First-principles data

The reaction O(g) → O(surface) on initially bare Ta(110), after adsorbing 13.0 O per nm² (0.92 nm² cell) was studied in RPBE//r2SCAN+rVV10 (remark: r2SCAN+rVV10 missed its lab check), where its mean energy of reaction for building up this coverage from zero equals -7.07 eV.

Within HSE06//r2SCAN+rVV10, the reaction HF(g) → HF(surface, split or whole) on fluorinated α-Al2O3(0001) (15.3 bridging F/nm²) after adsorption of 4.4 HF/nm² (periodic surface cell, 1.37 nm² in area) (remark: not checked against measurements; a rebuilt layer, which a real surface needn't reach) is found to have a mean energy of reaction for building up this coverage from zero of -0.64 eV and a ΔEr averaged over the coverage interval starting at 2.9 nm⁻² and ending at this coverage of -0.78 eV.

Within RPBE//r2SCAN+rVV10, the reaction O(surface) + 2 HF(g) → 2 F(surface) + H2O(g) on initially bare TiO2-terminated tetragonal SrTiO3(001) surface with 2 F in place of each of 9.9 O per nm² (periodic surface cell, 1.21 nm² in area) (remark: not checked against measurements; a rebuilt layer, which a real surface needn't reach; the slab may be too thin) is found to have a mean energy of reaction for building up this coverage from zero of -1.99 eV and a ΔEr averaged over the coverage interval starting at 7.4 nm⁻² and ending at this coverage of -2.23 eV.

The reaction HF(g) → F(surface) + 1/2 H2(g) on F-covered GaAs(110) at a coverage of 5.9 F atoms/nm², starting from the clean surface (periodic surface cell, 1.35 nm² in area) was studied in rev-vdW-DF2//r2SCAN+rVV10 (remark: r2SCAN+rVV10 missed its lab check on metals; a rebuilt layer, which a real surface needn't reach), where its mean energy of reaction for building up this coverage from zero equals -0.70 eV.